According to HSE06 hybrid DFT, substitutional Cr on the Ga site in zinc-blende GaP (space group F-43m) has a shortest Cr–P bond length, q = +1 of 2.33 Å, a magnitude of the Cr displacement from its lattice site for defect charge +1 of 0.09 Å, a shortest Cr–P bond length, q = 0 of 2.35 Å, a magnitude of the Cr displacement from its lattice site for defect charge 0 of 0.06 Å, a shortest Cr–P bond length, q = -1 of 2.37 Å and a magnitude of the Cr displacement from its lattice site for defect charge -1 of 0.01 Å. At the HSE06 hybrid DFT level, substitutional Cr on the Al site in B3 AlP shows a shortest Cr–P bond length, q = +1 of 2.34 Å, a magnitude of the Cr displacement from its lattice site for defect charge +1 of 0.06 Å, a shortest Cr–P bond length, q = 0 of 2.38 Å, a magnitude of the Cr displacement from its lattice site for defect charge 0 of 0.07 Å, a shortest Cr–P bond length, q = -1 of 2.40 Å and a magnitude of the Cr displacement from its lattice site for defect charge -1 of 0.01 Å.